r2SCAN+rVV10 with HSE06 band edges run on AlSb [No. 216], silicon substituting for antimony (remark: this method missed its lab check) finished: highest stable charge q = 0.00 e, lowest value of q among the stable charge states = -1 e
r2SCAN+rVV10 run on a single Ir adatom on W(110), with half a layer of O in threefold hollows (2×1) (remark: this method missed its lab check on metal adatoms; one such structure, met by chance) finished: atomic adsorption energy with respect to the isolated atom, once incorporated into or reconstructing the surface = -6.805 eV
r²SCAN run on interstitial F in amorphous In-Zn oxide (In:Zn = 1:3), charge -1, as a fluoride ion, with F bonded to Zn at 1.96 Å, Zn at 2.31 Å (remark: a learned potential made the glass) finished: wavenumber of the highest harmonic normal mode of the defect in a frozen host = 371 cm⁻¹, Bader effective charge of that F = -0.81 e
HSE06 on r2SCAN geometries run on amorphous In-Ga-Zn oxide (In:Ga:Zn = 2:2:1), O atom (of a hydroxyl; neighbours Ga at 2.07 Å (which has 5 O), In at 2.27 Å (5 O), In at 2.35 Å (6 O); H at 0.969 Å; 0.97 Å from the defect) at interstitial H (charge -1; as a hydroxyl; nearest metals Ga at 2.4 Å, In at 2.6 Å, In at 2.7 Å, In at 3.2 Å and In at 3.2 Å) (remark: such values missed their lab check; a learned potential made the glass; metals trap two of the electrons, and in HSE06 such forms are almost never as stable as charge +1; includes a lasting rearrangement of the glass) finished: ¹⁷O quadrupole coupling C_Q (eQV_zz/h) = -6.33 MHz, EFG tensor asymmetry = 0.54
ωB97M-V/SMD//B3LYP-D4 run on Si-N bond-breaking reaction in wet etching of silicon nitride (modeled as a Si(NH2)3-NHSiH3 cluster) by aqueous HF2⁻ with NH4⁺, extra explicit H2O: 3, etchant: 1 mol/L, preassociated, mechanism: associative (remark: this method missed its lab check) finished: electronic energy ΔE of the prereaction complex referenced to the free reactants = -61.8 kJ/mol, electronic energy of TS1 (Si–F bond formation) relative to the isolated reactants = -63.4 kJ/mol, electronic energy of the first intermediate (adduct) relative to the separated reactants = -118.2 kJ/mol, ΔE_elec of the H-transfer transition state TS2 vs. separated reactants = -73.4 kJ/mol, electronic energy of the second reaction intermediate (adduct) measured from the reactants at infinite separation = -83.7 kJ/mol, E_elec(TS3, H transfer) − ΣE_elec(isolated reactants) = -53.9 kJ/mol
harmonic transition-state theory on RPBE//rev-vdW-DF2 run on CO2* dissociation to CO* + O* over O-precovered (7.3 nm⁻²), Si-terminated tetragonal MoSi2(112), periodic surface cell of 1.24 square nanometres (remark: the layer has a lower arrangement that the search missed; the surface itself rearranges; counts from the reactant's rearranged layer; the top may be too high, as its layer is in a higher form than the reactant's; may include a further rebuilding of the surface; any barrier to entering the layer is left out; only an estimate, as no saddle converged) finished: log10 of the reactive sticking probability at 300 °C, assuming no blocking by the layer = -6.0
r2SCAN+rVV10 run on OH/NH-terminated β-Si3N4(0001) (6.0 OH/nm², 6.0 NH/nm²), etch step (*N)2(*NH)SiF + H2O(g) → (*N)2SiF(OH)···*NH2 (H2O adding across the Si-N back bond (to *NH)), lateral cell size: 1.50 nm² (remark: the surface is metastable, as it has a lower form; charges from the smooth valence density) finished: net Bader charge on the atoms originating from the gas at the transition state = -0.12 e, net charge of the gas-derived atoms from Bader analysis of the adsorbed product state = -0.26 e
RPBE ΔSCF on r2SCAN+rVV10 geometries run on adsorbate-free Co(0001), surface Co atom (bonded to 9 Co, and to N and 3 Si of the adsorbate; level with the adsorbate-free surface's top heavy atom) beside reacted trisilylamine (split into H8NSi3 (on Co) and H (on Co)), at a coverage of 1.19/nm² (remark: its lab check passed, but had no case like this; its calibration, in a metal, may not carry over; other products may be lower; about the mean of a spin-split line) finished: Co 2p3/2 binding energy (referenced to the Fermi level, calibrated to one measured line) = 778.28 eV
PBEsol on r2SCAN+rVV10 geometries run on As_N at the 180° (11-20) domain wall in wurtzite AlN, armchair 180° wall, charge state 0, A = 107 Å² per defect, wall moved as a whole and held flat (remark: not checked against measurements) finished: energy barrier for the DW to step through the point defect, easy direction of motion = 1.622 eV, barrier to the wall stepping through the defect in the less favourable direction = 1.622 eV, overall energy barrier for the domain wall to pass the defect, easier direction = 2.048 eV, overall activation energy for the domain wall to cross the defect, harder direction = 2.048 eV, total barrier to moving the same area of domain wall with no defect present = 1.873 eV
transition-state theory on r2SCAN+rVV10 run on methylated a-SiO2 (SiOCH model) with 2.8 Si-CH3 and 1.4 OH per nm², (1,3-cyclohexadiene)(p-cymene)ruthenium adsorbed on a full inhibitor layer of acetic acid (bound by AcOH + OH* → C2H3O2* + H2O; 0.7 per nm²), supercell area 1.45 nm², p_gas = 10 Pa (remark: not checked against measurements; one patch of a glass that a learned potential made; the slab may have a lower form; with estimated vibrations) finished: log10 of the equilibrium fractional coverage by the intact molecule at 250 °C, ignoring reactions = -8.6
r²SCAN run on In-Ga-Zn oxide (amorphous, 1:4:1 metal atomic ratio), O atom (bonded to 2 In and 1 Ga; 2.62 Å from the defect) at an O vacancy holding one H (charge -1; as H on metal; the missing O was bonded to 1 In and 2 Ga; nearest metals Ga at 1.4 Å, In at 1.9 Å, Ga at 2.1 Å, In at 3.4 Å and Ga at 3.5 Å) (remark: not checked against measurements; a learned potential made the glass; metals trap two of the electrons, and in HSE06 such forms are almost never as stable as charge +1; without the cell's charged background, about 0.2 eV higher per unit of positive charge; with the core hole its sign may differ) finished: initial-state O 1s core-level shift (CLS) from the mean O binding energy in the defect-free film = -0.54 eV, initial-state ΔBE(O 1s) vs. the same atom without the defect = -0.21 eV
r2SCAN+rVV10 with HSE06 band edges + a hydrogenic model with r2SCAN's band mass run on wurtzite CdS [P63mc], Si on Cd's site, in the growth that favours it most, with chemical potentials relative to the elements of 0 eV for Si and -0.29 eV for Cd (remark: not checked against measurements) finished: formation energy in the +1 charge state with the Fermi level at the valence band maximum = 0.11 eV, formation energy in the 0 charge state with the Fermi level at the valence band maximum = 2.31 eV
one-shot HSE06 on r2SCAN+rVV10 orbitals and geometries run on unsupported 8-cation-layer (011) slab cleaved from ferroelectric o-Hf0.5Zr0.5O2 (Pca21), 1 O removed per 37 Å² on each side and 2 Cl added for each one removed, polar axis along [001], Hf and Zr on alternating planes, faces identified by the as-cut polarization (remark: not checked against measurements; the film left that phase as it relaxed, and what it became depends on the search; the k-mesh can miss a band edge) finished: ionization energy at the positive polar face = 8.88 eV, IP on the negative side of the polarization = 8.95 eV, E_vac − E_CBM at the positive polar face = 3.78 eV, EA (negative polar face) = 3.85 eV, theoretical band gap (counting any surface states) = 5.1 eV
GGA-PBEsol run on LiPt [No. 187], r2SCAN lattice parameters and atomic positions finished: ρλ along the a axis at constant λ = 7.30 ×10⁻¹⁶ Ω m², ρ₀λ product along c (constant mean free path approximation) = 31.4 ×10⁻¹⁶ Ω m², resistivity-mean free path product ρλ in the constant-λ approximation (from the orientationally averaged conductivity) = 9.80 ×10⁻¹⁶ Ω m²
r2SCAN-D4//ωB97X-D3(BJ) run on free-electron attachment to gas-phase Rh(OH) producing the atomic rhodium anion and neutral OH (remark: not checked against measurements; an atom's spin-orbit lowering may be too small) finished: thermodynamic energy threshold E_thr at 0 K = 2.04 eV
CCSD(T)//ωB97X-D3(BJ) run on gas-phase dissociative electron attachment e⁻ + BMe(OH)2 → B(OH)2 + CH3⁻ (remark: not checked against measurements) finished: thermodynamic energy threshold E_thr at 0 K = 4.42 eV
r²SCAN run on low-density a-InGaZnO4 (ρ = 5.24 g/cm³), Zn atom (neighbours O at 1.94 and 1.96 Å; H at 1.75 Å; nearest metal Ga at 2.56 Å; 1.34 Å from the defect) at an O vacancy holding one H (charge -1; as H on metal; the missing O was bonded to 1 Ga and 2 Zn; nearest metals Zn at 1.3 Å, Zn at 1.6 Å, Ga at 1.7 Å, In at 3.1 Å and Zn at 3.5 Å) (remark: such values missed their lab check; a learned potential made the glass; metals trap two of the electrons, and in HSE06 such forms are almost never as stable as charge +1) finished: ⁶⁷Zn NQCC (C_Q) = 23.4 MHz, EFG tensor asymmetry = 0.26
PBEsol ΔSCF on r2SCAN+rVV10 geometries run on clean Si(100)-p(2×2) with buckled dimers, N atom (bonded to 2 C and Hf) of intact adsorbed HfCp(NMe2)3, at a coverage of 0.85/nm² (remark: not checked against measurements; partly dissociated, with a bond stretched by over 18%) finished: ΔE_B(N 1s) relative to N bound to one Hf and 2 C in gaseous (C5H5)Hf[N(CH3)2]3 = 0.27 eV
r2SCAN ΔSCF on r2SCAN+rVV10 geometries run on Si0.5Ge0.5(100)-(2×1):H with one H per dimer atom, O atom (in C5H11O2; bonded to C, and to Si of the surface) of reacted tBuCOOH (turned into C5H11O2 (with H from the slab, on Si)), at a coverage of 0.82/nm² (remark: one random arrangement of the alloy; other products may be lower) finished: O 1s binding energy (referenced to the vacuum level of the adsorbate-free surface, calibrated to one measured line) = 536.26 eV
harmonic transition-state theory on optB88-vdW//rev-vdW-DF2 run on Co(CO)3(NO)(a) → Co(CO)2(NO)(a) + CO(a) at the Si-terminated CoSi2(111) surface (remark: the same calculation in rev-vdW-DF2 missed its lab check on barriers; the saddle is mainly another motion than the bond's breaking; a reactant or product has no intact minimum) finished: log10 of the rate constant of the forward reaction in s⁻¹ at 200 °C = 5.6, log10 of the rate constant of the forward reaction in s⁻¹ at 300 °C = 6.7, log10 of the rate constant of the forward reaction in s⁻¹ at 400 °C = 7.5, common logarithm of the reaction probability per molecule striking the surface from the gas at 300 °C = -5.9
ωB97M-V//ωB97X-D3(BJ) run on dissociative electron capture by gaseous TaOI to give TaI⁻ and atomic oxygen (remark: not checked against measurements; a ground state's spin is unsure) finished: thermodynamic energy threshold E_thr at 0 K = 6.31 eV
r2SCAN (VASP) run on Au [No. 225], Ir substituting for Au at an intrinsic stacking fault (ISF) on (111) (remark: this method missed its lab check) finished: Δγ per 1% of sites (dilute random solution estimate) = 5.5 mJ/m²
r2SCAN-D4/SMD//B3LYP-D4 run on the aqueous cleavage of the Si-N bond of Si(OSiH3)2(NH2)-NHSiH3 (a cluster model of silicon oxynitride) by F⁻, 3 further explicit waters, etchant at 1 mol/L, associative path (remark: this method missed its lab check; ωB97M-V's Si-N barriers are far below those from measured etch rates) finished: overall free-energy barrier ΔG‡ (25 °C, largest climb from the reactants or any earlier minimum) = 73.0 kJ/mol, per-bond log10 TST rate (rate in s⁻¹) for 1 M etchant at T = 25 °C = 0.0
harmonic transition-state theory on optB88-vdW//rev-vdW-DF2 run on the reaction SiH2N(C(CH3)(NCH3))(CH3)* → SiHN(C(CH3)(NCH3))(CH3)* + H* on Si-terminated MnP-type RhSi(011) (axes b < a < c) (remark: the same calculation in rev-vdW-DF2 missed its lab check on barriers) finished: log10 of the rate constant of the forward reaction in s⁻¹ at 200 °C = 11.3, log10 of the rate constant of the forward reaction in s⁻¹ at 300 °C = 11.7, log10 of the rate constant of the forward reaction in s⁻¹ at 400 °C = 11.9, log10 of the reverse rate coefficient in s⁻¹ per surface site at 300 °C, for unit coverages of the reacting species = 9.7
transition-state theory on r2SCAN+rVV10 run on clean ruthenium (0001) surface, reaction Ru(tmm)(CO)3 → Ru(tmm)(CO)2* + CO* (Ru(tmm)(CO)3 = tricarbonyl(trimethylenemethane)ruthenium) at a full inhibitor layer of iodoethane (bound by EtI → C2H4* + I* + ½ H2; 2.5 per nm²), less one molecule per cell,, supercell area 1.57 nm², p_gas = 10 Pa (remark: not checked against measurements; from a constrained structure, not a true saddle; the inhibitors move aside, over an unknown barrier; with estimated vibrations) finished: Arrhenius activation energy of the surface reaction starting from the adsorbed state at 250 °C = 0.40 eV, log10(A / s⁻¹) for the reaction from the adsorbed state at 250 °C = 13.1, log10 of the first-order rate constant for reaction of the adsorbed species, in s⁻¹, at 250 °C = 9.2, log10 of the backward rate constant (s⁻¹) at 250 °C = 11.5, lg(r_f / s⁻¹) per site, reverse reaction excluded, T = 250 °C = 4.2
transition-state theory on r2SCAN+rVV10 run on lone Co ad-atom on Ta(110) (remark: this method missed its lab check on barriers; functionals disagree on its spin) finished: per-path rate constant for hopping in the lowest-barrier direction at 25 °C = 25000 s⁻¹, per-path rate constant for hopping in the lowest-barrier direction at 100 °C = 1e+06 s⁻¹, per-path rate constant for hopping in the lowest-barrier direction at 250 °C = 6.8e+07 s⁻¹, per-path rate constant for hopping in the lowest-barrier direction at 400 °C = 7e+08 s⁻¹
ωB97M-V//ωB97X-D3(BJ) run on reactant complex of the gas-phase reaction MoCp2 + SiH3OH → MoH(OSiH3)Cp2, triplet; second reactant: a molecular model of a lone silanol, in its smallest model; surface modeled: silica (remark: not checked against measurements) finished: enthalpy relative to the separated reactants at 298 K = -26.5 kJ/mol
HISS run on baddeleyite (ZrO2), oxygen-site vacancy, O site in a shell of 4 Zr, mean radius 2.21 Å, charge states 0 and -1 with net moments of 0 μB and 1 μB respectively (remark: this method missed its lab check) finished: (0/1-) acceptor level above the valence band = 5.74 eV, (0/1-) acceptor level below the conduction band = 0.40 eV
r²SCAN run on amorphous In-Ga-Zn oxide (In:Ga:Zn = 4:1:1), O atom (bonded to 1 In, 1 Ga and 2 Zn; 2.64 Å from the defect) at an O vacancy (charge +2; the missing O was bonded to 3 In and 1 Ga; nearest metals In at 2.2 Å, Ga at 2.2 Å, In at 2.4 Å, In at 2.7 Å and Zn at 3.0 Å) (remark: such values missed their lab check; a learned potential made the glass; includes a lasting rearrangement of the glass) finished: ¹⁷O quadrupole coupling C_Q (eQV_zz/h) = 3.73 MHz, EFG tensor asymmetry = 0.43
LAK ΔSCF on r2SCAN geometries run on amorphous Ga2O3, Ga atom (with a share of the trapped electrons; neighbours O at 1.88, 1.97 and 1.99 Å; nearest metal Ga at 2.67 Å; 1.55 Å from the defect) at an O vacancy (charge 0; the missing O was bonded to 3 Ga; nearest metals Ga at 1.5 Å, Ga at 1.6 Å, Ga at 2.2 Å, Ga at 3.4 Å and Ga at 3.5 Å) (remark: not checked against measurements; a learned potential made the glass) finished: core-electron binding energy shift ΔCEBE of Ga 2p from the Ga mean in the defect-free film = -0.65 eV
DFT-LDA run on (Al + F)-doped rutile TiO2 (8-f.u. cell, 1 Ti replaced with Al, 1 O replaced with F), (110) film, biaxial strain η = 0%, minimum-energy configuration among those sampled, Cm space group, ideal rutile coordinates with a ≤ b, single domain, strain-clamped, at 0 K (remark: the same calculation in r2SCAN+rVV10 missed its lab check; the cell is polar, so this may be a frozen ferroelectric's response; r2SCAN+rVV10 missed a lab check of how strain shifts anatase's soft mode; undoped rutile TiO2 comes out much too soft) finished: out-of-plane ΔP at 1 MV/cm (softer polarity) = 12.72 μC/cm², out-of-plane W_st at 1 MV/cm (softer field polarity) = 6.29 J/cm³
optB88-vdW//rev-vdW-DF2 run on CH3CCH* on γ-TiAl(110) with Al termination (remark: the same calculation in rev-vdW-DF2 missed its lab check on binding energies) finished: free energy of adsorption with harmonic vibrational contributions at 200 °C and 10 Pa = -1.13 eV, free energy of adsorption with harmonic vibrational contributions at 300 °C and 10 Pa = -0.86 eV, free energy of adsorption with harmonic vibrational contributions at 400 °C and 10 Pa = -0.59 eV